DFT results

CaNaSiTl (F-43m, #216) was studied in mBJ (remark: doubtful: the gap is so narrow that the bands may be inverted), where its direction-averaged hole mass mh (harmonic mean) equals 0.116 m₀.

Within HSE, AgO3P (R-3, #148) (remark: doubtful) is found to have a direction-averaged hole mass mh (harmonic mean) of 1.354 m₀.

AsB2Sb (P-4m2, #115) was studied in mBJ, where its direction-averaged hole mass mh (harmonic mean) equals 0.263 m₀.

Within GGA-PBEsol, RbRhSe2 (R-3m) is found to have a direction-averaged hole mass mh (harmonic mean) of 1.021 m₀, a G_VRH of 31.06 GPa, an E_VRH of 79.18 GPa, a second-order elastic constant C11 of 124.9 GPa and a second-order elastic constant C12 of 38.40 GPa.

Al4As4GaP (Imm2, #44) was studied in GGA-PBEsol, where its direction-averaged hole mass mh (harmonic mean) equals 0.228 m₀.

Within r²SCAN+D3(BJ), C20H14S2 (P2_1/c, #14) (under 2 GPa) is found to have a direction-averaged hole mass mh (harmonic mean) of 1.595 m₀.

Within r²SCAN+D3(BJ), CH6BF4N3 (R3m) (at 1 GPa) (remark: doubtful) is found to have a direction-averaged hole mass mh (harmonic mean) of 3.349 m₀.

Within GGA-PBEsol, Hf3ZrO8 (I-42m) (+2% biaxial strain in the (001) plane) (remark: doubtful: two programs disagree under PBEsol) is found to have a direction-averaged hole mass mh (harmonic mean) of 1.414 m₀.

C10H10Cl4N2Pt (C2/m, #12) was studied in HSE06+D3(BJ) (remark: doubtful), where its direction-averaged hole mass mh (harmonic mean) equals 5.034 m₀.

Within LDA, F (R-3m, #166) (remark: doubtful) is found to have a direction-averaged hole mass mh (harmonic mean) of 4.939 m₀.

BaSnScNbO6 (R3m) was studied in r²SCAN (remark: doubtful), where its direction-averaged hole mass mh (harmonic mean) equals 1.168 m₀.

Within GGA-PBEsol, Cu2HgS2SeSiTe (Cm, #8) (uniaxial strain ∥ [001]: +3%, transverse dimensions constant) (remark: doubtful: the gap is so narrow that the bands may be inverted) is found to have a direction-averaged hole mass mh (harmonic mean) of 0.670 m₀.

C5H10N2O7P2 (P-1) was studied in r²SCAN+D4, where its direction-averaged hole mass mh (harmonic mean) equals 3.672 m₀.

Within r²SCAN, CsNaBi2Ti4O12 (Amm2) (-1.5% biaxial strain in the (001) plane) (remark: doubtful) is found to have a direction-averaged hole mass mh (harmonic mean) of 1.473 m₀.

Within LDA, Br3CsLi2 (P-4m2, #115) is found to have a direction-averaged hole mass mh (harmonic mean) of 1.254 m₀, a G_VRH of 9.62 GPa, an E_VRH of 25.39 GPa, a second-order elastic constant C11 of 37.04 GPa and a second-order elastic constant C12 of 13.68 GPa.

Pt2Se6Sn (C2/m, #12) (-0.5% [010] uniaxial strain) was studied in LDA, where its direction-averaged hole mass mh (harmonic mean) equals 0.418 m₀.

Within r²SCAN+rVV10, alpha-F2Kr (I4/mmm, #139) (under 1 GPa) (remark: doubtful) is found to have a direction-averaged hole mass mh (harmonic mean) of 2.640 m₀.

K2AlH5 (P4/mmm) was studied in r²SCAN, where its direction-averaged hole mass mh (harmonic mean) equals 0.955 m₀, its G_VRH equals 16.28 GPa, its E_VRH equals 39.24 GPa, its second-order elastic constant C11 equals 46.18 GPa and its second-order elastic constant C12 equals 0.88 GPa.

Cl6InLu (C2/m, #12) was studied in vdW-DF-cx (remark: doubtful), where its direction-averaged hole mass mh (harmonic mean) equals 2.005 m₀.

Within GGA-PBEsol, Y3TaSe7 (Cmcm) (remark: doubtful) is found to have a direction-averaged hole mass mh (harmonic mean) of 0.300 m₀.

C10H4F3NO2S (P2_1/c, #14) (under 2 GPa) was studied in TASK (remark: doubtful), where its direction-averaged hole mass mh (harmonic mean) equals 4.954 m₀.

Within MS0, a sheet of Ge2SeTe (+3% uniaxial strain along the shortest lattice vector) is found to have a direction-averaged hole mass mh (harmonic mean) of 0.121 m₀, a strain energy per atom of 2.640 meV per atom and a uniaxial stress (tension positive) of 0.829 N/m.

MoO12W3 (Pmmm, #47) ((010) in-plane biaxial strain of +1.6%, no out-of-plane cell relaxation) was studied in r²SCAN+rVV10 (remark: doubtful), where its direction-averaged hole mass mh (harmonic mean) equals 1.746 m₀.

Within LDA, Ca2AlNbO6 (Fm-3m) is found to have a direction-averaged hole mass mh (harmonic mean) of 1.139 m₀.

Li2O4U (Cmmm, #65) was studied in r²SCAN, where its direction-averaged hole mass mh (harmonic mean) equals 2.630 m₀.

Al2SnSe (I-42d) was studied in HSE (remark: doubtful), where its direction-averaged hole mass mh (harmonic mean) equals 0.487 m₀.

KAsHf2O6 (Amm2) (at 6 GPa) was studied in GGA-PBEsol, where its direction-averaged hole mass mh (harmonic mean) equals 1.772 m₀.

C24H16 (P2_1, #4) (under 4 GPa) was studied in TASK, where its direction-averaged hole mass mh (harmonic mean) equals 1.657 m₀.

GeSi5 (P-3m1, #164) (+2% [0001] uniaxial strain) was studied in GFN1-xTB (tight binding), where its direction-averaged hole mass mh (harmonic mean) equals 0.242 m₀, its strain energy per atom equals 3.740 meV per atom and its uniaxial stress σ (positive in tension) equals 2.677 GPa.

Cu2BiScSe4 (Amm2) was studied in mBEEF, where its direction-averaged hole mass mh (harmonic mean) equals 0.622 m₀ and its median optical transition energy equals 3.032 eV.

Pb2Hg2SSe3 (P3m1) was studied in GLLB-SC, where its direction-averaged hole mass mh (harmonic mean) equals 0.643 m₀.

CCdFNaO3 (P-6m2, #187) was studied in BLYP (remark: doubtful), where its direction-averaged hole mass mh (harmonic mean) equals 6.182 m₀.